Sc2HfZr (Pmm2) by r2SCAN meta-GGA → DOS at the Fermi level 1.26 per eV per atom
HoSe2 (P4/nmm) by HSE06 hybrid DFT (remark: 4f levels left out) → calculated electronic band gap 0.0 eV
Hf2AgZn16 (R3m) by r2SCAN meta-GGA → unscreened free-carrier plasma energy ħω_p 4.08 eV, minimum principal-axis bare plasma energy ħω_p,min 4.01 eV, lowest plasmon energy 13.10 eV, opaque-surface solar absorptance α_sol 40 %, visible transmittance T_vis at a film thickness of 10 nm 17 %, bandwidth of hyperbolic dispersion 0.00 eV
CuTa2F12 (P-1) by r2SCAN+rVV10 → magnitude of the Cu spin magnetic moment with spin-orbit coupling 0.80 μ_B, net μ_spin (SOC) 1.00 μB per formula unit
Rh6Zn5As (Immm) by r2SCAN meta-GGA → Rh–As nearest-neighbor distance 2.50 Å, Rh–Zn nearest-neighbor distance 2.55 Å
cubic HfO2 (No. 225) by r2SCAN meta-GGA → m*_DOS (electrons) 1.9 m_e, CB effective density of states at 300 K 6.5e+19 cm^-3, spacing of the two lowest CBs 1.54 eV, effective mass of a hole (m*h) 0.73 m_e, m*_DOS,h 2.8 m_e, effective DOS Nv (T = 300 K) 1.2e+20 cm^-3
HgZr2Br4 (No. 12) by r2SCAN+rVV10 → average Bader charge of Hg 0.01 e, average Bader charge of Zr 1.35 e, average Bader charge of Br -0.68 e
CrPd9Zn2 (No. 123) by r2SCAN meta-GGA → average Bader volume of Cr 10.6 Å3, average Bader volume of Pd 15.8 Å3, average Bader volume of Zn 11.2 Å3
Ir4PdAl5 (No. 123), 193Ir Mössbauer resonance by r2SCAN meta-GGA → mean IS (vs. metallic Ir) -0.37 mm/s
Mg2ScMoO6 (P1) by r2SCAN+U → magnetization M 0.0 Bohr magnetons per atom
GaSn4Se6 (No. 9) by HSE06 hybrid DFT → calculated electronic band gap 0.0 eV
Zr2Pt2AlBi (No. 122) by r2SCAN meta-GGA → energy offset between the first and second valence bands 0.00 eV
Cs3PaSn2S6 (No. 12) by r2SCAN+rVV10 → pressure derivative of the band gap -47.8 meV/GPa, calculated band gap volume deformation potential 1.96 eV, calculated direct-gap volume deformation potential aV 1.63 eV, bulk modulus 41.1 GPa
Eu(SH)I (No. 186) by r2SCAN+rVV10 → average Bader charge of Eu 1.51 e, average Bader charge of H -0.01 e, average Bader charge of S -0.76 e, average Bader charge of I -0.75 e
CaMnO2 (No. 59) by r2SCAN+U → Néel temperature TN 29 K, magnetic transition temperature from mean-field theory (MFT) 65 K, Curie–Weiss temperature -111 K, spin-wave bandwidth 8.8 meV, maximum spin-wave velocity 4.9 km/s
BaCaPd2Ga2 (No. 164) by r2SCAN meta-GGA → formation energy per atom -0.7 eV atom⁻¹